## lead iron tantalate (Pb₂FeTaO₆) in R3, #146
a switching path (energies and Berry phases in r2SCAN+U) results
intrinsic ferroelectric switching field Esw: 2.0 MV/cm

## MnTiO3 in R3c
a switching path (energies and Berry phases in r2SCAN+U) results
intrinsic ferroelectric switching field Esw: 10.3 MV/cm